{"compound": "In7GaSe4S4", "space_group": "P3m1", "method": "SCAN+rVV10", "calculated VBM–CBM gap [eV]": 0.94}
{"compound": "Ba4Zn2PNAs2", "space_group": "Pm, No. 6", "method": "SevenNet-l3i5 (machine-learned potential)", "average volume per atom [Å³ per atom]": 30.0}
{"compound": "ordered In0.125Ga0.375Al0.5P", "space_group": "R3m, No. 160", "method": "r²SCAN", "average volume per atom [Å³ per atom]": 21.0}
{"compound": "SrNi3O4", "space_group": "Cmmm, No. 65", "method": "GGA-PBEsol", "lowest Γ-point phonon frequency excluding acoustic modes (imaginary reported as negative) [cm^-1]": 23.23}